Simulation summary

At the r²SCAN+rVV10 level, Lu₂Te₄Yb (space group #10) shows a net spin moment of 0.00 μB per atom.
According to DFT (PBE), Ca₄InLaMg₄ (space group #83) has a ρ of 2.77 g/cm3, a decomposition energy ΔEd (compound minus competing phases) of 24 meV atom⁻¹, a cohesive energy per atom of 2.20 eV/atom and a total DOS at the Fermi energy of 0.79 per eV per atom.
At the r²SCAN+rVV10 level, BrLa₂Ru₂ (space group #187) shows an atomic volume of 27.2 Å^3/atom.
According to HSE06 hybrid DFT, B₂Li₂O₅Zn (space group #8) has a calculated band gap of 5.65 eV.
According to DFT (PBE), SbB3O6 (space group Cc) has an atomic volume of 24.8 Å^3/atom.
According to r²SCAN+rVV10, In2Po2Se (space group Cc) has an atomic volume of 35.4 Å^3/atom.
At the DFT (PBE) level, O₂Zr (space group #87) shows a net spin moment of 0.00 μB per atom.
At the HSE06 hybrid DFT level, CsI₆Nb (space group #15) shows a calculated band gap of 1.17 eV.
According to r²SCAN+rVV10, alpha-Gd₂S₃ has a ρ of 6.21 g/cm3 and a cohesive energy per atom of 5.95 eV/atom. Measurements on it find a density of 6.15 g/cm³ (orthorhombic).
At the DFT (PBE) level, BaNi2(PO4)2 (space group R-3) shows a ρ of 4.58 g/cm3, a decomposition energy ΔEd (compound minus competing phases) of 3 meV atom⁻¹ and a cohesive energy per atom of 5.33 eV/atom.
According to r²SCAN+U, NaO₅V₂ (space group #12) has a ρ of 3.59 g/cm3 and a decomposition energy ΔEd (compound minus competing phases) of 38 meV atom⁻¹. In experiments on NaO5V2 (α', Pmn21), the density is 3.42 g/cm³ (directly measured density).
At the r²SCAN+rVV10 level, half-Heusler PtSnZr shows a formation energy of -1.15 eV/atom.